When B2NP [Cmm2] is calculated with PBE+D3(BJ), the V/N is 12.5 Å^3/atom.

We ran r²SCAN on ZnGeN2 [No. 166] (ε_biax = +1% in the (10-10) plane) and found that its me* is 0.34 m_0.